{"formula": "CdCl₆CsV", "sg": "No. 149", "case": "neutral Clᵢ, 27-atom cell", "xc": "B3PW91", "calculated HOMO-LUMO gap [eV]": 1.878, "net spin magnetization integrated over the cell [μB]": 5, "maximum local spin moment [μB]": 1.881}
{"formula": "(100)-oriented B₂Ti₂W surface", "sg": "No. 127", "case": "6.0 Å film", "xc": "DFT-HSE06", "average DOS within approximately ±0.2 eV of the Fermi level [states/eV per atom]": 0.453}
{"formula": "Cr3B2", "sg": "P4/mbm", "xc": "SevenNet-l3i5 (machine-learned potential)", "E_f [eV per atom]": -0.51}
{"formula": "PtS₅SeSn₂", "case": "neutral V_Sn (next to 6 S) in a sheet, 27-atom cell", "xc": "DFT (LDA)", "remark": "doubtful", "electron affinity [eV]": 4.81}
{"formula": "Au₅Cu₆Ni", "sg": "No. 65", "case": "neutral V_Au (site 3 of 3), 36-atom cell", "xc": "DFT-PBEsol", "average DOS within approximately ±0.4 eV of the Fermi level [states/eV per atom]": 0.366}
{"formula": "(11-20)-oriented CuGe₂La₂Pd surface", "sg": "No. 187", "case": "8.6 Å film", "xc": "DFT-PBEsol", "work function φ [eV]": 3.86}
{"formula": "manganese aluminum", "sg": "No. 123", "case": "In_Al, 1 in 16", "xc": "DFT-HSE06", "remark": "doubtful: it includes the strain energy of another functional's geometry", "ΔE_sub [eV]": 0.66}
{"formula": "Fe₃Ni₂", "sg": "No. 53", "experiment": "Fe0.6Ni0.4 (alloy, Fm-3m): ordered moment 2.44 μB (polycrystal, for Fe, 298 K, disordered, neutron scattering)", "xc": "DFT-HSE06", "average DOS within approximately ±0.2 eV of the Fermi level [states/eV per atom]": 0.391, "spin polarization P close to the Fermi level [%]": -44.51, "maximum local spin moment [μB]": 3.158}
{"formula": "SrBiAs", "sg": "Cmcm", "xc": "DFT-r2SCAN", "remark": "doubtful", "average DOS within approximately ±0.2 eV of the Fermi level [states/eV per atom]": 0.321}
{"formula": "Nb₂Pd₉Y", "sg": "No. 139", "case": "neutral V_Pd (site 3 of 4), 24-atom cell", "xc": "r²SCAN+D3(BJ)-ATM", "average DOS within approximately ±0.4 eV of the Fermi level [states/eV per atom]": 0.424}
{"formula": "YScCS", "sg": "R3m", "xc": "DFT-PBEsol", "bulk modulus B [GPa]": 120}
{"formula": "ScOI", "case": "Br substituting for I (2-fold site) in a sheet, 12.5% Br", "xc": "HSE12", "remark": "doubtful", "ionization potential (IP) [eV]": 6.59}
{"formula": "CrNbPt₆", "sg": "No. 123", "xc": "DFT-r2SCAN", "lattice parameter a [Å]": 3.945, "lattice parameter c [Å]": 7.871}
{"formula": "Mg₂ScZn", "sg": "No. 99", "case": "neutral Zn_Mg (12-fold site), 32-atom cell", "xc": "DFT-r2SCAN", "average DOS within approximately ±0.4 eV of the Fermi level [states/eV per atom]": 0.622}
{"formula": "TiGeO4", "case": "(100) film, about 9 Å thick (on the ordered crystal's own axes)", "xc": "HSE12s+SOC", "calculated minimum direct band gap [eV]": 4.793}
{"formula": "LiCa2TcH6", "sg": "Fm-3m", "xc": "TPSSh", "calculated maximum gap around the Fermi energy [eV]": 3.034, "calculated HOMO-LUMO gap [eV]": 3.034}